Computed values

## orthorhombic NaZnFe2(PO4)3 [P2_12_12_1, no. 19]
r2SCAN+U results
valence band effective density of states Nv at 300 K: 1.2e+21 cm^-3
separation of the two highest valence bands in the VBM spin channel: 0.00 eV
depth of the opposite-spin valence-band top below the VBM: 0.01 eV

## tetragonal Ce2O2IBr [P4mm, no. 99]
r2SCAN+U results
valence band effective density of states Nv at 300 K: 4.6e+20 cm^-3
separation of the two highest valence bands in the VBM spin channel: 0.16 eV
depth of the opposite-spin valence-band top below the VBM: 1.91 eV